Computed values

PBEsol ΔSCF on r2SCAN+rVV10 geometries predicts that a Mo atom (in ClMoO2; bonded to 2 O and Cl, and to S of the surface) of the adsorbed product of the step S-H* + MoO2Cl2 → S-MoO2Cl* + HCl on Ge(100)-(2×1) with every dimer capped by one SH and one H, the SH groups aligned on one side of the row (at a coverage of 0.78/nm²) (remark: not checked against measurements; the product may have lower forms; less sure, as electrons probably drifted into a level that the hole pulls down; less sure for a transition metal in a compound) has a Mo 3d5/2 BE shift relative to gas-phase MoO<sub>2</sub>Cl<sub>2</sub> (Mo bonded to 2 O and 2 Cl) of -3.53 eV.

HSE06 ΔSCF on r2SCAN+rVV10 geometries predicts that a Mo atom (bonded to O and 4 Cl, and to 2 O of the surface) of intact adsorbed MoOCl4 on hydroxyl-covered monoclinic ZrO<sub>2</sub>(-111) with a bridging OH density of 4.5 × 10¹⁴ cm⁻² (at a coverage of 0.75/nm²) (remark: not checked against measurements; a bond of the surface opens; less sure, as electrons probably drifted into a level that the hole pulls down; less sure for a transition metal in a compound) has a Mo 3d5/2 core-level binding energy shift ΔE<sub>B</sub> referenced to Mo coordinated by O and 4 Cl in the free MoOCl<sub>4</sub> molecule of -2.48 eV.

RPBE ΔSCF on r2SCAN+rVV10 geometries predicts that a surface Mo atom (bonded to 10 Mo, and to 2 C and Ru of the adsorbate; 0.1 Å above the adsorbate-free surface's top heavy atom) beside intact adsorbed (benzene)(1,3-cyclohexadiene)ruthenium on clean Mo(110) (at a coverage of 0.89/nm²) (remark: its lab check passed, but had no case like this; partly dissociated, with a bond stretched by over 18%) has a binding energy offset of the molybdenum 3d5/2 photoemission peak from the substrate's own peak of -0.11 eV.

HSE06 ΔSCF on r2SCAN+rVV10 geometries predicts that a Mo atom (bonded to 6 C, and to Ga of the surface) of intact adsorbed Mo(CO)6 on bare GaN(10-10) (coverage 1.01 per nm²) (remark: not checked against measurements; less sure for a transition metal in a compound) has a Mo 3d5/2 binding energy shift referenced to Mo bonded to 6 C in gaseous molybdenum hexacarbonyl of -0.79 eV.

HSE06 ΔSCF on r2SCAN+rVV10 geometries predicts that a Mo atom (in C12H31MoN4; bonded to 4 N, and to O of the surface) of reacted Mo(NtBu)2(NMe2)2 (turned into C12H31MoN4 (with H from the slab, on O)) on Si(100)-(2×1), with one OH and one H on each dimer, and every OH on the same side of the row (coverage 0.42 per nm²) (remark: not checked against measurements; the surface is metastable, as it has a lower form; other products may be lower; less sure, as electrons probably drifted into a level that the hole pulls down; less sure for a transition metal in a compound) has a core-level Mo 3d5/2 binding-energy shift (relative to Mo bonded to 4 N in gaseous Mo(NtBu)2(NMe2)2) of -0.11 eV.

PBEsol ΔSCF on r2SCAN+rVV10 geometries gives a Mo atom (bonded to 8 C, and to 4 W of the surface) of intact adsorbed Mo(C6H6)2 on clean W(110) (at a coverage of 0.88/nm²) (remark: not checked against measurements; partly dissociated, with a bond stretched by over 18%; less sure for a transition metal in a compound) a XPS chemical shift of Mo 3d5/2 vs. Mo bonded to 12 C in Mo(C<sub>6</sub>H<sub>6</sub>)<sub>2</sub>(g) (adsorbate-free surface work function added) of 0.15 eV.